Computed values

Si(100)-(2×1), with one Cl on each dimer atom, etch step (*Ge)SiCl3 → *GeCl + SiCl2(g) (SiCl2 leaving; once the site has reacted with 2 Cl2; Ge in place of three of the site's Si neighbours), 1.18 nm² cell
functional: r2SCAN+rVV10
remark: includes the strain of a crowded layer
length of the new Ge-Cl bond in the product: 2.18 Å